First-principles data

Na2NpTe3 (space group C2/m) was studied in r²SCAN+rVV10, where its largest spin moment within a sphere equals 3.28 μB.
Ca3Ni7B2 (space group R-3m) was studied in r²SCAN, where its mean Bader basin volume (Ca) equals 12.5 Å³, its mean Bader basin volume (Ni) equals 15.0 Å³ and its mean Bader basin volume (B) equals 8.1 Å³.